DFT results

Calculations on the band of the Si-O stretch of OH bonded to Si (mixed with the bend of OH bonded to Si; motion of the slab's own bonds; the higher in wavenumber of 2 such; one mode per cell) at the reacting site before the step O-SiMe3* + SiH(NMe2)3 → O-SiH(NMe2)2* + SiMe3(NMe2) (earlier: SiMe3(NMe2) binds at O-H and loses NMe2 as HNMe2) on α-cristobalite SiO2(101) slab bearing 4.9 single silanols (≡Si-OH) per square nanometer of surface (simulation cell of 1.6 nm²) with DFT-PBEsol (remark: not checked against measurements; rough, from few k-points) yield an I_IR per cell (in-plane, x + y) of 39 km/mol.
Calculations on the band of the skeletal bend at C bonded to two C, Mo and N (mixed with the skeletal bend at CH bonded to two C and two Mo; the 2nd highest in wavenumber of 3 such; one mode per cell) at the reacting site after the step aniline → NHPh* + H* (aniline dissociates at a bond to H) on bare Mo(110) (1.1 nm² cell) with DFT-PBEsol (remark: not checked against measurements; the product may have lower forms) yield an infrared intensity I_⊥ (per cell, field perpendicular to the surface plane) of 0.9 km/mol.
With rev-vdW-DF2, we obtain for the band of the Hf-Cl stretch of Cl bonded to Hf (the lower in wavenumber of 2 such; one mode per cell) at the reacting site after the step N-H* + HfCl4 → N-HfCl3* + HCl on β-Si3N4(10-10) with 4.5 NH2 and 4.5 NH per nm² (1.3 nm² cell) (remark: not checked against measurements; the product may have lower forms; less sure, as it couples to atoms that were held) an infrared intensity I_⊥ (per cell, field perpendicular to the surface plane) of 0.2 km/mol.
Calculations on the band of the antisymmetric Ge-H stretch of GeH2 bonded to two Ge (one mode per cell) at the reacting site after the step Ge2H6(g) → Ge2H5* + H* (at the two atoms of one dimer (bare Si and bare Ge)) on otherwise H-passivated Si(001)-(2×1) surface (simulation cell of 2.4 nm²) with r2SCAN+rVV10 (remark: not checked against measurements; the product may have lower forms) yield an infrared intensity I_⊥ (per cell, field perpendicular to the surface plane) of 9.3 km/mol.
With r2SCAN+rVV10, we obtain for the band of the rock of CH3 bonded to O (2 modes per cell) at the reacting site before the step OMe* → O* + CH3* (earlier: OMe is adsorbed alone) on bare ruthenium (0001) substrate (simulation cell of 1.0 nm²) (remark: not checked against measurements) an infrared intensity I_⊥ (per cell, field perpendicular to the surface plane) of 0.0 km/mol.
Calculations on the band of the O-H stretch of hydrogen-bonded OH bonded to In and Zn (one mode per cell) at the reacting site before the step O-H* + AlMe3 → O-AlMe2* + CH4 on amorphous InGaZnO4 with a surface OH density of 6.9 nm⁻² (simulation cell of 1.2 nm²) with DFT-PBEsol (remark: not checked against measurements; one small patch, and a learned potential made the glass) yield an infrared intensity I_⊥ (per cell, field perpendicular to the surface plane) of 7.7 km/mol.